Calculated properties

tetragonal Al7Ba2Cd [P-4m2]
functional: r2SCAN meta-GGA
calculated VBM–CBM gap: 0.00 eV

triclinic Ba2HO6Te [P1]
functional: HSE06 hybrid DFT
calculated VBM–CBM gap: 2.42 eV